Calculated properties

MACE-MPA-0 (machine-learned potential) run on tin germanide (SnGe) (P-4m2), point defect Sb_Sn (site 1 of 2), 1 in 16 finished: substitutional energy = 0.14 eV
DFT-LDA run on Sn3Ge9Si2 (P1), neutral point defect Vac_Ge (site 2 of 9), 28-atom cell, from the pure elements (remark: doubtful: it includes the strain energy of another functional's geometry) finished: E_f = 1.99 eV
DFT (PBEsol) run on CaH12O6Cl2 (P321) finished: a = 7.756 angstrom, c = 3.901 angstrom [expt.: a = 7.86 Å]
HSE06 hybrid DFT run on hafnium rhodium silicide (HfRhSi), (100) surface slab, about 13 Å thick, with Zr for the outermost Hf finished: electron work function = 2.58 eV
DFT (PBEsol) run on calcium palladium arsenide (Ca2Pd6As3) (P31m), point defect Cd_Ca, 1 in 6 finished: substitutional energy = 2.65 eV
HSE06 hybrid DFT run on orthorhombic TlO4Cl(001) surface, 7.5 Å film finished: specific surface energy = 0.07 J m⁻²
DFT (PBEsol) run on In5P3As2 (C2) finished: Voigt–Reuss–Hill shear modulus = 29.94 GPa, E_Hill = 77.41 GPa, isotropic Poisson ratio (VRH) = 0.293, Vickers hardness H_V from an empirical formula = 4.521 GPa, longitudinal wave velocity of the polycrystalline aggregate = 4.464 km/s
r²SCAN+D3(BJ) run on molybdenum germanide (Mo2Ge3) (C2/m) finished: DOS near E_F (about ±0.4 eV) = 0.521 states/eV per atom
PBEsol+DMFT run on Hf-Ti-Ag compound HfTiAg2 (P4mm) finished: maximum PM-phase persistent d-shell moment = 0.109 μ_B, maximum instantaneous local moment of a d shell = 1.666 μ_B, quasi-particle mass in units of the bare band mass = 1.099
DFT (PBEsol) run on strontium lanthanum zinc silicide (SrLaZn2Si2), (11-20) surface slab, about 8 Å thick (on the ordered crystal's own axes), with Gd for the outermost La finished: mean nearest-neighbor separation = 2.626 angstrom, separation of the outermost nuclei along the surface normal = 6.452 angstrom, distance from a substituted site to the nearest host atom in the film = 2.965 angstrom
SevenNet-0 (machine-learned potential) run on Sc-Rh-Pt compound Sc3Rh2Pt (P4/mmm) finished: softest optical mode frequency at q = 0 (negative if unstable) = 51.46 cm^-1
MS-B86bl run on gold tin antimonide (AuSn2Sb) (R3m) (remark: doubtful) finished: DOS near E_F (about ±0.4 eV) = 0.515 states/eV per atom
DFT (PBEsol) run on Ir-Co compound IrCo8 (I4/mmm), (001) surface plane, 3.5 Å film finished: total magnetic moment per atom = 1.71 μ_B/atom
r2SCAN meta-GGA run on Pd-Au-In compound Pd8AuIn2 (C2/m) finished: a = 14.15 angstrom, cell length b = 4.089 angstrom, c = 6.374 angstrom, density ρ = 12.07 g cm⁻³, mean nearest-neighbor separation = 2.731 angstrom, conventional-cell β = 107.6 degrees
HSE06 hybrid DFT run on Mg2CdS2Se(100) surface (Cmc21), 12.3 Å film finished: calculated direct gap E_g,dir = 3.556 eV
PET-OMAD-S (machine-learned potential) run on Sc-Au-Zn compound Sc2Au2Zn3 (C2/m) finished: Voigt–Reuss–Hill shear modulus = 39.98 GPa, E_Hill = 106.4 GPa, isotropic Poisson ratio (VRH) = 0.330, longitudinal wave velocity of the polycrystalline aggregate = 4.096 km/s, transverse sound velocity v_t of the polycrystalline aggregate = 2.063 km/s, θ_D from elastic constants = 267.0 K
SG4 run on In4Ga2PAs5 (Pmm2), Si substituting for As (site 3 of 5), 1 in 10 (remark: doubtful: it includes the strain energy of another functional's geometry) finished: substitutional energy = 1.34 eV
HSE06+D3(BJ) run on ZrSnS3Se (Cm), neutral point defect Se_S (site 1 of 3), 36-atom cell, from the pure elements (remark: doubtful: it includes the strain energy of another functional's geometry) finished: E_f = 0.28 eV
r2SCAN meta-GGA run on yttrium silver selenide (YAgSe2) (P-3m1), (10-10) surface plane, 13.9 Å film finished: ionization potential = 5.40 eV
r2SCAN meta-GGA run on Pd-Cu-Ga compound PdCuGa (I4mm), (100) surface plane, 4.6 Å film finished: DOS near E_F (about ±0.2 eV) = 0.418 states/eV per atom
vdW-DF2 run on barium bismuth oxide (Ba5Bi2O2) (P4/mmm), neutral point defect H_i, 36-atom cell, from the pure elements (remark: doubtful: it includes the strain energy of another functional's geometry) finished: E_f = 1.03 eV
WC run on W-Mo-Al-Ni compound W2Mo8AlNi (P-1) finished: DOS near E_F (about ±0.4 eV) = 0.860 states/eV per atom
GFN1-xTB (tight binding) run on Ge4Si9C (Cm), neutral Si-on-Ge antisite (next to 4 Si), 28-atom cell finished: DOS near E_F (about ±0.4 eV) = 0.087 states/eV per atom
DFT (PBEsol) run on calcium niobium nitride (Ca2NbN3) (Cmc21), neutral point defect Vac_Ca, 36-atom cell finished: M_tot per cell = 2 μ_B, largest local spin magnetic moment μ_spin = 0.248 μ_B
r²SCAN+D3(BJ) run on Se3S5 (P1) finished: E_f = -0.02 eV/atom
PET-OMAD-S+D3(BJ) (machine-learned potential) run on Sr3AsSb (Pmmn) finished: E_f = -1.12 eV/atom
r2SCAN meta-GGA run on Ta4NbCN4 (P3m1), point defect Sb_Nb, 1 in 4 finished: substitutional energy = 5.37 eV
r2SCAN meta-GGA run on PtPd3Se8 (C2/m), sheet, 1 layer finished: electron affinity = 4.88 eV
DFT-LDA run on Y-Rh-Au compound Y5RhAu4 (P4/mmm), (110) surface plane, 7.5 Å film (remark: doubtful: it includes the strain energy of another functional's geometry) finished: specific surface energy = 1.39 J m⁻²
SCAN+rVV10 run on hafnium titanium germanide (HfTiGe) (P4/nmm), neutral point defect Ge_Ti, 24-atom cell, from the pure elements (remark: doubtful: it includes the strain energy of another functional's geometry) finished: E_f = 0.20 eV
HSE06 hybrid DFT run on scandium vanadium iron oxide (Sc4VFe3O12) (P-1) (remark: doubtful: it includes the strain energy of another functional's geometry) finished: ΔE_mix vs. Pnma ScVO3 and Pnma ScFeO3 = 30.40 meV per atom
r2SCAN meta-GGA run on Ti2W4CN5 (P3m1), neutral point defect Vac_Ti (next to 6 N), 48-atom cell, from the pure elements finished: E_f = 2.92 eV